Calculated properties

IrVGe in F-43m by HSE => minimum direct CB1–CB2 splitting near the CBM (HSE06, up to 5 eV) 0.75 eV